| formula | system | method | remark | result |
|---|---|---|---|---|
| bare amorphous InGaZnO4 substrate | surface In atom (bonded to 4 O, and to Cl of the adsorbate; 1.1 Å below the adsorbate-free surface's top heavy atom) beside intact adsorbed GaCl3, adsorbate coverage of 0.86 per nm² | r2SCAN on r2SCAN+rVV10 geometries | one small patch, and a learned potential made the glass; partly dissociated, with a bond stretched by over 18% | initial-state Bader charge of In (no core hole) 1.84 e; Bader atomic charge q(In) in the core-hole final state, hole charge counted 2.27 e |
| clean (111) facet of bixbyite-structured In2O3 | surface In atom (bonded to 5 O, and to Cl of the adsorbate; 1.0 Å below the adsorbate-free surface's top heavy atom; one of 2 alike) beside the adsorbed product of the step HfCl4 → HfCl3* + Cl*, adsorbate coverage of 0.56 per nm² | r2SCAN on r2SCAN+rVV10 geometries | the product may have lower forms | initial-state Bader charge of In (no core hole) 1.88 e; Bader atomic charge q(In) in the core-hole final state, hole charge counted 2.31 e; range (max − min) of In 3d5/2 shifts over like atoms in the initial-state approximation 0.18 eV |